Relaxed structures from a DFT study of RuO4 adsorbed on Ru/Si-terminated CsCl-type RuSi(110) precovered with 4.1 N(CH3)2 per nm²

They can include metastable forms and reference structures, such as a clean host or a free molecule. Learned potentials proposed many of the starting structures, and made any amorphous part.

A slab (C8H24N4O4Ru33Si32, net moment 1.5 μB), relaxed in rev-vdW-DF2 with the first 32 atoms held:
105
Lattice="10.1525 0 0 -3.3842 9.5719 0 0 0 25" pbc="T T F"
Ru 0.846 1.196 6
Si 3.384 1.196 6
Ru 5.922 1.196 6
Si 8.46 1.196 6
Si 0 3.59 6
Ru 2.538 3.59 6
Si 5.076 3.59 6
Ru 7.614 3.59 6
Ru -0.846 5.982 6
Si 1.692 5.982 6
Ru 4.23 5.982 6
Si 6.768 5.982 6
Si -1.692 8.375 6
Ru 0.846 8.375 6
Si 3.384 8.375 6
Ru 5.922 8.375 6
Si 0 0 8.072
Ru 2.538 0 8.072
Si 5.076 0 8.072
Ru 7.614 0 8.072
Ru -0.846 2.393 8.072
Si 1.692 2.393 8.072
Ru 4.23 2.393 8.072
Si 6.768 2.393 8.072
Si -1.692 4.786 8.072
Ru 0.846 4.786 8.072
Si 3.384 4.786 8.072
Ru 5.922 4.786 8.072
Ru -2.538 7.179 8.072
Si 0 7.179 8.072
Ru 2.538 7.179 8.072
Si 5.076 7.179 8.072
Ru -0.847 5.938 9.968
Ru 0.891 8.425 10.012
Ru 5.953 8.384 10.036
Ru 0.819 1.276 10.054
Si 1.633 6.017 10.14
Ru 4.188 5.959 10.066
Si 6.652 5.955 10.1
Si -1.601 8.486 10.056
Si 3.41 1.22 10.218
Ru 5.866 1.243 10.165
Ru 7.669 3.538 10.195
Si -0.001 3.596 10.166
Ru 2.626 3.566 10.183
Si 8.495 1.145 10.267
Si 5.065 3.594 10.339
Si 3.435 8.334 10.258
Ru -2.34 7.136 11.806
Ru 2.477 0.005 12.058
Si 1.653 2.339 12.076
Si 6.753 2.335 12.14
Ru 0.815 4.807 12.075
Ru 6.01 4.936 12.134
Ru 2.36 7.186 12.181
Ru 4.172 9.514 12.2
Si -1.561 4.673 12.34
Ru -0.795 2.3 12.407
Ru 4.182 2.387 12.417
Si 3.43 4.953 12.363
Si 1.583 9.514 12.49
Si 6.613 9.225 12.708
Si -0.022 7.07 12.911
O 7.595 4.819 13.714
O 5.494 6.469 13.674
Si 4.148 7.477 13.711
H 1.459 3.831 14.021
N 3.578 3.934 13.956
N 4.679 0.912 14.068
Ru 7.478 6.846 14.094
H 2.592 0.378 14.247
O 7.018 8.765 14.28
N 9.279 2.434 14.428
O -0.728 7.029 14.44
H 6.503 1.89 14.592
H 5.636 4.085 14.569
C 2.323 3.855 14.706
H -0.296 4.478 14.732
H 8.449 0.52 14.788
C 3.504 0.497 14.866
C 5.798 1.158 15.001
C 4.624 4.132 14.982
H 6.347 0.228 15.203
H 1.737 7.392 15.214
C 8.915 1.351 15.324
H 2.278 2.946 15.325
C -0.633 3.594 15.277
H 2.208 4.744 15.349
N 3.824 7.602 15.433
H 0.293 9.11 15.375
H 4.482 5.107 15.473
H 3.277 1.267 15.623
H 4.511 3.345 15.743
H -0.334 0.954 15.826
H 8.582 3.868 15.799
H 5.411 1.552 15.954
C 2.497 7.467 16.003
H 5.837 7.844 16.03
H 8.229 1.717 16.113
H 0.107 3.341 16.062
C 4.845 7.678 16.466
H 2.428 6.55 16.623
H 2.249 8.318 16.668
H 4.868 6.757 17.082
H 4.635 8.523 17.151

A slab (C8H24N4O4Ru33Si32, net moment 0.6 μB), relaxed in rev-vdW-DF2 with the first 32 atoms held:
105
Lattice="10.1525 0 0 -3.3842 9.5719 0 0 0 25" pbc="T T F"
Ru 0.846 1.196 6
Si 3.384 1.196 6
Ru 5.922 1.196 6
Si 8.46 1.196 6
Si 0 3.59 6
Ru 2.538 3.59 6
Si 5.076 3.59 6
Ru 7.614 3.59 6
Ru -0.846 5.982 6
Si 1.692 5.982 6
Ru 4.23 5.982 6
Si 6.768 5.982 6
Si -1.692 8.375 6
Ru 0.846 8.375 6
Si 3.384 8.375 6
Ru 5.922 8.375 6
Si 0 0 8.072
Ru 2.538 0 8.072
Si 5.076 0 8.072
Ru 7.614 0 8.072
Ru -0.846 2.393 8.072
Si 1.692 2.393 8.072
Ru 4.23 2.393 8.072
Si 6.768 2.393 8.072
Si -1.692 4.786 8.072
Ru 0.846 4.786 8.072
Si 3.384 4.786 8.072
Ru 5.922 4.786 8.072
Ru -2.538 7.179 8.072
Si 0 7.179 8.072
Ru 2.538 7.179 8.072
Si 5.076 7.179 8.072
Ru 0.822 1.269 10.044
Ru -0.85 5.939 9.973
Ru 0.893 8.426 10.012
Ru 5.944 8.384 10.03
Si -1.61 8.47 10.046
Ru 5.891 1.251 10.148
Si 0.007 3.597 10.141
Si 1.623 6.005 10.145
Ru 4.185 5.953 10.064
Si 6.656 5.956 10.105
Si 8.484 1.138 10.241
Si 3.423 1.211 10.225
Ru 2.63 3.553 10.21
Ru 7.668 3.557 10.202
Si 3.425 8.321 10.254
Si 5.068 3.585 10.351
Ru -2.353 7.147 11.815
Ru -0.91 9.547 12.043
Si 1.665 2.293 12.097
Si 6.781 2.342 12.143
Ru 0.797 4.77 12.084
Ru 6.002 4.94 12.135
Ru 2.348 7.163 12.177
Ru 4.149 9.5 12.191
Si 3.438 4.942 12.34
Ru -0.765 2.214 12.416
Ru 4.207 2.333 12.42
Si -1.544 4.595 12.357
Si 1.532 9.454 12.495
Si 6.557 9.193 12.726
Si -0.04 7.043 12.925
O 7.614 4.84 13.699
O 5.467 6.445 13.679
Si 4.119 7.457 13.73
N 3.53 3.96 13.945
N 4.731 0.819 14.086
H 1.376 3.83 14.085
Ru 7.45 6.843 14.099
H 2.68 0.273 14.326
O 6.908 8.726 14.305
H 6.818 1.05 14.376
O -0.758 7.038 14.45
N -0.774 2.273 14.482
H 5.584 4.089 14.542
H 1.164 1.482 14.747
C 2.27 4.04 14.705
C 3.566 0.526 14.935
H 7.468 3.096 14.867
C 5.888 1.013 14.963
C 4.58 4.136 14.969
H 2.149 5.052 15.116
C 0.272 1.726 15.322
H 1.703 7.339 15.277
C 8.384 2.824 15.381
H 5.789 1.937 15.544
H 2.289 3.317 15.532
H 4.455 5.103 15.481
N 3.798 7.562 15.455
H 3.32 1.4 15.562
H 0.377 9.232 15.588
H 5.981 0.17 15.659
H 4.464 3.337 15.719
H -0.078 0.794 15.804
H 8.78 3.747 15.854
C 2.486 7.383 16.046
H 5.807 7.865 16.038
H 0.523 2.442 16.128
H 8.17 2.103 16.196
C 4.823 7.675 16.48
H 2.445 6.443 16.634
H 2.244 8.195 16.76
H 4.875 6.758 17.103
H 4.592 8.518 17.162

A slab (C8H24N4O4Ru33Si32), relaxed in rev-vdW-DF2 with the first 32 atoms held:
105
Lattice="10.1525 0 0 -3.3842 9.5719 0 0 0 25" pbc="T T F"
Ru 0.846 1.196 6
Si 3.384 1.196 6
Ru 5.922 1.196 6
Si 8.46 1.196 6
Si 0 3.59 6
Ru 2.538 3.59 6
Si 5.076 3.59 6
Ru 7.614 3.59 6
Ru -0.846 5.982 6
Si 1.692 5.982 6
Ru 4.23 5.982 6
Si 6.768 5.982 6
Si -1.692 8.375 6
Ru 0.846 8.375 6
Si 3.384 8.375 6
Ru 5.922 8.375 6
Si 0 0 8.072
Ru 2.538 0 8.072
Si 5.076 0 8.072
Ru 7.614 0 8.072
Ru -0.846 2.393 8.072
Si 1.692 2.393 8.072
Ru 4.23 2.393 8.072
Si 6.768 2.393 8.072
Si -1.692 4.786 8.072
Ru 0.846 4.786 8.072
Si 3.384 4.786 8.072
Ru 5.922 4.786 8.072
Ru -2.538 7.179 8.072
Si 0 7.179 8.072
Ru 2.538 7.179 8.072
Si 5.076 7.179 8.072
Ru 0.839 1.215 9.968
Ru 2.538 3.653 10.031
Ru -0.843 5.9 10.021
Ru 5.921 1.195 10.082
Si 3.348 1.274 10.139
Ru 4.208 5.995 10.1
Ru 0.851 8.39 10.07
Ru 5.889 8.408 10.086
Si -1.641 8.526 10.079
Si 8.463 1.176 10.172
Si 0.062 3.562 10.23
Si 5.075 3.61 10.155
Ru 7.615 3.559 10.221
Si 1.642 6.021 10.247
Si 6.686 5.968 10.16
Si 3.407 8.318 10.373
Ru -2.279 7.191 11.884
Ru 2.423 0.183 12.146
Ru -0.631 2.154 12.141
Ru 4.169 2.445 12.075
Si 3.445 4.828 12.122
Si 1.501 9.547 12.119
Ru 7.477 0.164 12.206
Si 6.629 2.471 12.23
Ru 0.965 4.666 12.196
Ru 5.989 4.852 12.203
Si -1.466 4.718 12.254
Ru 2.479 7.16 12.336
Si 6.574 9.225 12.379
Si 1.724 2.394 13.092
Si -0.714 7.914 13.577
O 7.76 4.751 13.716
O 5.744 8.444 13.79
N 7.013 1.833 13.899
H 9.005 2.693 13.89
O 5.242 5.868 13.879
Si 4.336 7.345 13.901
H 0.368 5.226 13.97
Ru 7.046 6.626 14.022
N 0.964 7.294 14.077
H 4.965 1.783 14.408
C 8.304 2.081 14.535
C 0.868 5.955 14.675
H 1.507 9.217 14.8
H 3.215 0.877 14.931
H 8.806 1.165 14.871
C 5.94 1.954 14.892
N 1.749 2.364 14.866
O -1.602 7.532 14.933
H 1.853 5.583 14.972
H 0.139 3.683 15.235
C 1.316 8.217 15.2
H 5.931 2.982 15.301
H 8.182 2.775 15.385
H 0.177 5.952 15.54
C 2.591 1.454 15.618
H 6.072 1.237 15.719
N 4.213 7.359 15.665
H 2.232 7.857 15.674
C 0.87 3.073 15.772
H 3.9 5.272 15.772
H 0.496 8.256 15.938
H 4.546 9.415 15.902
H 1.979 0.732 16.195
H 3.237 2.004 16.334
H 0.313 2.357 16.409
C 4.001 6.145 16.432
H 1.44 3.731 16.459
C 4.42 8.514 16.509
H 4.857 5.953 17.108
H 3.092 6.215 17.068
H 5.329 8.397 17.132
H 3.566 8.68 17.2

A slab (C8H24N4O4Ru33Si32), relaxed in rev-vdW-DF2 with the first 32 atoms held:
105
Lattice="10.1525 0 0 -3.3842 9.5719 0 0 0 25" pbc="T T F"
Ru 0.846 1.196 6
Si 3.384 1.196 6
Ru 5.922 1.196 6
Si 8.46 1.196 6
Si 0 3.59 6
Ru 2.538 3.59 6
Si 5.076 3.59 6
Ru 7.614 3.59 6
Ru -0.846 5.982 6
Si 1.692 5.982 6
Ru 4.23 5.982 6
Si 6.768 5.982 6
Si -1.692 8.375 6
Ru 0.846 8.375 6
Si 3.384 8.375 6
Ru 5.922 8.375 6
Si 0 0 8.072
Ru 2.538 0 8.072
Si 5.076 0 8.072
Ru 7.614 0 8.072
Ru -0.846 2.393 8.072
Si 1.692 2.393 8.072
Ru 4.23 2.393 8.072
Si 6.768 2.393 8.072
Si -1.692 4.786 8.072
Ru 0.846 4.786 8.072
Si 3.384 4.786 8.072
Ru 5.922 4.786 8.072
Ru -2.538 7.179 8.072
Si 0 7.179 8.072
Ru 2.538 7.179 8.072
Si 5.076 7.179 8.072
Ru 7.605 3.546 9.989
Ru -0.85 5.998 9.986
Ru 5.95 8.373 10.041
Ru 0.837 1.164 10.084
Ru 5.871 1.193 10.081
Ru 2.517 3.631 10.06
Si 6.709 5.881 10.066
Ru 4.184 5.988 10.065
Ru 0.927 8.381 10.05
Si 8.483 1.225 10.165
Si 5.054 3.538 10.174
Si 0.015 3.673 10.211
Si 1.677 6.035 10.215
Si -1.593 8.411 10.158
Si 3.323 1.209 10.289
Si 3.478 8.386 10.269
Ru -2.492 7.056 11.894
Ru 5.981 4.678 12.049
Si 5.023 0.033 12.088
Ru 7.644 0.196 12.174
Ru 4.047 2.476 12.197
Ru -0.78 2.6 12.166
Si 3.407 4.875 12.166
Ru 0.814 5.019 12.211
Ru -0.764 9.354 12.168
Ru 2.689 7.252 12.318
Si -0.071 0.32 12.428
Si 6.963 2.555 12.747
Si -1.572 4.898 12.909
Si 1.668 2.772 12.996
O 5.942 6.513 13.011
Si 0.269 7.318 13.295
Si 4.784 7.731 13.318
O -2.478 9.373 13.689
H 4.518 2.229 14.235
Ru -2.545 7.301 14.26
N 1.795 7.455 14.342
O 7.969 5.324 14.407
N 6.609 2.424 14.48
H 1.765 5.373 14.65
H 1.783 9.566 14.557
O -0.728 7.49 14.659
H 2.928 0.892 14.794
N 1.624 2.557 14.753
C 5.276 2.577 14.988
N 5.597 7.808 15.04
H 9.081 0.34 15.099
H 8.607 2.386 15.053
H 5.01 3.622 15.241
H 0.136 4.019 15.151
C 1.952 6.288 15.222
C 1.96 8.663 15.154
H 5.308 5.738 15.41
C 2.319 1.503 15.471
C 7.621 2.566 15.502
H 2.971 6.233 15.627
H 2.984 8.728 15.556
C 0.786 3.306 15.674
C 5.623 9.068 15.79
H 5.13 1.953 15.889
H 7.629 3.586 15.927
H 1.593 0.826 15.954
C 5.418 6.675 15.97
H 1.24 8.646 15.992
H 1.227 6.35 16.054
H 7.452 1.836 16.317
H 2.958 1.933 16.266
H 0.153 2.618 16.265
H 1.41 3.865 16.4
H 4.713 9.177 16.404
H 6.494 9.079 16.468
H 6.304 6.587 16.624
H 4.538 6.836 16.618

A slab (C8H24N4Ru32Si32), relaxed in rev-vdW-DF2 with the first 32 atoms held:
100
Lattice="10.1525 0 0 -3.3842 9.5719 0 0 0 25" pbc="T T F"
Ru 0.846 1.196 6
Si 3.384 1.196 6
Ru 5.922 1.196 6
Si 8.46 1.196 6
Si 0 3.59 6
Ru 2.538 3.59 6
Si 5.076 3.59 6
Ru 7.614 3.59 6
Ru -0.846 5.982 6
Si 1.692 5.982 6
Ru 4.23 5.982 6
Si 6.768 5.982 6
Si -1.692 8.375 6
Ru 0.846 8.375 6
Si 3.384 8.375 6
Ru 5.922 8.375 6
Si 0 0 8.072
Ru 2.538 0 8.072
Si 5.076 0 8.072
Ru 7.614 0 8.072
Ru -0.846 2.393 8.072
Si 1.692 2.393 8.072
Ru 4.23 2.393 8.072
Si 6.768 2.393 8.072
Si -1.692 4.786 8.072
Ru 0.846 4.786 8.072
Si 3.384 4.786 8.072
Ru 5.922 4.786 8.072
Ru -2.538 7.179 8.072
Si 0 7.179 8.072
Ru 2.538 7.179 8.072
Si 5.076 7.179 8.072
Ru 0.797 1.18 10.038
Ru 5.909 1.151 10.036
Ru 2.553 3.591 10.029
Ru 7.605 3.615 10.036
Ru -0.832 5.94 10.07
Ru 4.184 5.979 10.055
Ru 0.827 8.353 10.099
Ru 5.937 8.372 10.057
Si 3.352 1.234 10.174
Si 8.423 1.201 10.192
Si 0.01 3.541 10.208
Si 5.107 3.591 10.197
Si 1.671 5.963 10.195
Si 6.748 6.013 10.205
Si 3.417 8.335 10.233
Si -1.684 8.366 10.181
Ru 2.499 0.111 12.116
Si 5.126 0.069 12.105
Ru 4.29 2.395 12.123
Ru 0.928 4.612 12.145
Ru 5.896 4.88 12.148
Ru -2.425 7.167 12.148
Si 0.018 0 12.216
Ru 9.16 2.395 12.154
Si -1.684 4.764 12.193
Si 3.425 4.781 12.191
Ru 2.469 7.114 12.187
Ru 4.261 9.527 12.152
Si 0.011 7.413 12.531
Si 6.708 2.434 12.883
Si 5.032 7.175 12.933
Si 1.53 2.293 12.98
N 1.132 7.262 14.038
H 0.765 5.164 14.125
H 1.399 9.316 14.531
H 2.48 0.206 14.571
N 1.5 2.058 14.74
H 4.535 2.367 14.717
N 6.635 2.413 14.651
N 5.206 7.256 14.688
H 5.984 5.311 14.849
C 1.033 6.017 14.79
H 4.464 9.219 14.811
H 8.712 2.344 14.851
C 1.387 8.331 15.012
C 2.078 0.877 15.35
H 0.295 3.689 15.3
H 1.994 5.77 15.273
C 5.4 2.426 15.404
C 5.052 8.501 15.411
C 7.817 2.485 15.479
C 5.883 6.227 15.455
H 2.365 8.162 15.49
H 0.234 6.077 15.557
H 6.03 8.977 15.635
C 0.977 2.959 15.745
H 6.904 6.537 15.762
H 0.603 8.329 15.793
H 1.316 0.31 15.923
H 2.9 1.139 16.045
H 5.288 3.353 16.001
H 7.899 3.462 15.999
H 5.357 1.57 16.108
H 7.811 1.692 16.253
H 1.787 3.497 16.28
H 5.312 5.985 16.373
H 4.532 8.337 16.376
H 0.405 2.393 16.504
